First-principles data

Task: estimate the PBE result for monoclinic MnFePt2Ni4 in C2/m (+2.25% uniaxial strain along [001], other dimensions held).
Answer: magnetic moment 1.23 μB per atom

Q: What does GLLB-SC give for tetragonal BaPbTi2O6 in I4mm?
A: The reciprocal of the direction-averaged inverse hole effective mass is 1.012 m_0.

Q: What does PBE give for rhombohedral TaAl in R-3m?
A: The ΔEf is -0.07 eV per atom.
As measured, TaAl (phase not stated) has a formation enthalpy of -0.416 eV/atom (298 K).

Q: What does SevenNet-0 (machine-learned potential) give for orthorhombic RuNiCuAl3 in Cmcm (remark: doubtful: it relaxed to a cell whose proportions differ from the given one's by over 8%)?
A: The volume is 13.2 Å³/atom.